{"formula": "BeCl2", "sg": "P-3m1", "xc": "GW (G₀W₀@PBE)", "theoretical bandgap [eV]": 8.05}